Computed values

Within r2SCAN+rVV10 on r2SCAN geometries, the recoil ejection of SiCl3 from the surface of Si(100)-(2×1), with one H on each dimer atom, then modified (added HCl: 5.1 per nm²) (kick along the outward normal to the group SiCl3 as a whole, which has 1 Si-Si bond to the surface and whose Si lies 1.07 Å below the highest atom, 1.18 nm² cell at 0 K) (remark: the same calculation in r2SCAN missed its lab check on differences between elements' cohesive energies) is found to have an energy cost of removing a neutral SiCl3 group with both fragment and surface held rigid of 3.27 eV.